{"formula": "Cu4 Ga1 Sc1", "sg": "Cmmm, orthorhombic", "xc": "DFT-r2SCAN", "phonon-limited resistivity at 300 K [μΩ cm]": 13.7}
{"formula": "Ba1 La1 Si2 Zn2", "sg": "P-3m1, trigonal", "xc": "DFT-r2SCAN", "phonon-limited resistivity at 300 K [μΩ cm]": 89.9}
{"formula": "C2 Mo1 Si2 Ta3", "sg": "P3m1, trigonal", "case": "in the Ta3MoGa2C2 lattice", "xc": "DFT-PBEsol", "phonon-limited resistivity at 300 K [μΩ cm]": 41.9}
{"formula": "HfTi2WN4", "sg": "Pmm2", "xc": "DFT-PBEsol", "phonon-limited resistivity at 300 K [μΩ cm]": 33.5}
{"formula": "B1 Hf2 Se1", "sg": "R3m, rhombohedral", "xc": "DFT-r2SCAN", "phonon-limited resistivity at 300 K [μΩ cm]": 35.8}
{"formula": "Al1 Zr2", "sg": "I4/mcm, tetragonal", "case": "in the Zr2Si lattice", "xc": "DFT-r2SCAN", "phonon-limited resistivity at 300 K [μΩ cm]": 37.8, "observed": "unstrained Al1 Zr2 (phase not stated): resistivity 80 μΩ cm (293 K)"}
{"formula": "Hf1 P2 Pd2", "sg": "P-3m1, trigonal", "xc": "DFT-r2SCAN", "phonon-limited resistivity at 300 K [μΩ cm]": 25.1}
{"formula": "Ti1 W1", "sg": "Imma, orthorhombic", "case": "in the TiV lattice", "xc": "DFT-r2SCAN", "phonon-limited resistivity at 300 K [μΩ cm]": 18.9}